Simulation summary

Task: estimate the r²SCAN on PBEsol geometries result for Mo randomly substituted for Hf in hafnium nitride (HfN) (Fm3̄m) (defect-to-lattice-site ratio 12.0:100, corresponding to 24% of the hafnium positions).
Answer: rough proportion of the projected density of states (PDOS) at the Fermi energy due to hafnium 45 %, rough proportion of the projected density of states (PDOS) at the Fermi energy due to nitrogen 14 % and rough proportion of the projected density of states (PDOS) at the Fermi energy due to molybdenum 41 %

Q: What does r²SCAN on PBEsol geometries give for randomly placed V atoms on Ir sites in Ir (Fm-3m) (12.0 per 100 lattice sites)?
A: The rough proportion of the projected density of states (PDOS) at the Fermi energy due to iridium is 86 % and the rough proportion of the projected density of states (PDOS) at the Fermi energy due to vanadium is 14 %.

Task: estimate the r²SCAN on PBEsol geometries result for In randomly substituted for Al in copper dialuminide (CuAl₂) (I4/mcm) (defect-to-lattice-site ratio 6.2:100, corresponding to 9% of the aluminum positions).
Answer: rough proportion of the projected density of states (PDOS) at the Fermi energy due to copper 49 %, rough proportion of the projected density of states (PDOS) at the Fermi energy due to aluminum 37 % and rough proportion of the projected density of states (PDOS) at the Fermi energy due to indium 14 %

Task: estimate the r²SCAN on PBEsol geometries result for B randomly substituted for N in zirconium nitride (ZrN) (Fm3̄m) (defect-to-lattice-site ratio 12.0:100, corresponding to 24% of the nitrogen positions).
Answer: rough proportion of the projected density of states (PDOS) at the Fermi energy due to zirconium 77 %, rough proportion of the projected density of states (PDOS) at the Fermi energy due to nitrogen 16 % and rough proportion of the projected density of states (PDOS) at the Fermi energy due to boron 8 %